Computed values

[r2SCAN+U] MnBF5 (I-4, no. 82): mass density = 3.16 g/cm³
[r2SCAN] Mg4LiB3N6 (Im-3m, no. 229): mass density = 2.52 g/cm³, energy above the lowest-energy combination of other phases = 197 meV per atom, E_coh = 4.89 eV atom⁻¹